DFT results

| Compound | Space group | Case | Functional | Remark | Result |
|---|---|---|---|---|---|
| ordered In$_{0.25}$Al$_{0.75}$As | P-43m | substitutional Hf impurity at the In site (Hf$_\text{In}$), an ordered alloy, with the pure elements as reservoirs | rev-vdW-DF2 with HSE06 band edges | not checked against measurements | defect formation energy E^f for a mid-gap Fermi level 0.42 eV; favored charge state for the Fermi level at the gap center 1 e |
| ordered In$_{0.75}$Al$_{0.25}$As | P-43m | substitutional Rh impurity at the In site (Rh$_\text{In}$), an ordered alloy, with the pure elements as reservoirs | r2SCAN+rVV10 with HSE06 band edges | not checked against measurements | defect formation energy E^f for a mid-gap Fermi level 1.89 eV; favored charge state for the Fermi level at the gap center 0.00 e |
| ordered ZnSe$_{0.25}$S$_{0.75}$ | P-43m | interstitial Ru atom (Ru$_\text{i}$), an ordered alloy, with the pure elements as reservoirs | rev-vdW-DF2 with HSE06 band edges | a lower state may be missing; not checked against measurements | defect formation energy E^f for a mid-gap Fermi level 3.75 eV; favored charge state for the Fermi level at the gap center 1 e |
| fluorite ceric oxide | - | substitutional Sr impurity at the Ce site (Sr$_\text{Ce}$), with the pure elements as reservoirs | r2SCAN with HSE06 band edges | not checked against measurements | defect formation energy E^f for a mid-gap Fermi level 5.14 eV; favored charge state for the Fermi level at the gap center -2 e |
| rhombohedral yttrium oxide fluoride | R-3m | interstitial Pd atom (Pd$_\text{i}$), with the pure elements as reservoirs | rev-vdW-DF2 with HSE06 band edges | a lower state may be missing; not checked against measurements | defect formation energy E^f for a mid-gap Fermi level 4.52 eV; favored charge state for the Fermi level at the gap center 0.00 e |
| ordered Mg$_{0.25}$Zn$_{0.75}$Se | P-43m | substitutional Bi impurity at the Mg site (Bi$_\text{Mg}$), an ordered alloy, with the pure elements as reservoirs | rev-vdW-DF2 with HSE06 band edges | not checked against measurements | defect formation energy E^f for a mid-gap Fermi level 3.01 eV; favored charge state for the Fermi level at the gap center 1 e |
| ordered AlSb$_{0.5}$As$_{0.5}$ | P-4m2 | substitutional Ca impurity at the Al site (Ca$_\text{Al}$), an ordered alloy, with the pure elements as reservoirs | HSE06 | a lower state may be missing; not checked against measurements | defect formation energy E^f for a mid-gap Fermi level 0.32 eV; favored charge state for the Fermi level at the gap center -1 e; formation energy at the VBM for charge state +1 0.53 eV; formation energy at the VBM for charge state -1 0.99 eV |
| zinc-blende aluminium antimonide | - | substitutional Bi impurity at the Sb site (Bi$_\text{Sb}$), with the pure elements as reservoirs | rev-vdW-DF2 with HSE06 band edges | not checked against measurements | defect formation energy E^f for a mid-gap Fermi level 0.51 eV; favored charge state for the Fermi level at the gap center 0.00 e |